DFT results

When TiCoPdAl (space group F-43m) is calculated with r²SCAN, the average QTAIM charge of Ti is 1.44 e, the average QTAIM charge of Co is -0.94 e, the average QTAIM charge of Pd is -2.01 e and the average QTAIM charge of Al is 1.52 e.
When tetragonal Ca2Ir3PtSn4 (space group P-4m2) is calculated with r²SCAN, the average QTAIM charge of Ca is 1.47 e, the average QTAIM charge of Ir is -1.37 e, the average QTAIM charge of Pt is -0.97 e and the average QTAIM charge of Sn is 0.54 e.
We ran r²SCAN on tetragonal Pd5AlSi (space group P4/mmm) and found that its average QTAIM charge of Pd is -0.54 e, its average QTAIM charge of Al is 1.72 e and its average QTAIM charge of Si is 0.98 e.
When K2TlCrI6 (space group R-3) is calculated with r²SCAN+U+rVV10, the average QTAIM charge of K is 0.86 e, the average QTAIM charge of Tl is 0.60 e, the average QTAIM charge of Cr is 1.27 e and the average QTAIM charge of I is -0.60 e.
We ran r²SCAN on monoclinic Mg2TiPd8 (space group C2/m) and found that its average QTAIM charge of Mg is 1.59 e, its average QTAIM charge of Ti is 1.60 e and its average QTAIM charge of Pd is -0.60 e.
We ran r²SCAN on Er5Ge3C (space group P63/mcm) and found that its average QTAIM charge of Er is 1.56 e, its average QTAIM charge of Ge is -1.91 e and its average QTAIM charge of C is -2.07 e.
We ran r²SCAN+rVV10 on monoclinic Sr3Sn2As4 (space group C2/c) and found that its average QTAIM charge of Sr is 1.46 e, its average QTAIM charge of Sn is 0.54 e and its average QTAIM charge of As is -1.36 e.
We ran r²SCAN+U on monoclinic K2CaCoF6 (space group P2/m) and found that its average QTAIM charge of K is 0.90 e, its average QTAIM charge of Ca is 1.65 e, its average QTAIM charge of Co is 1.54 e and its average QTAIM charge of F is -0.83 e.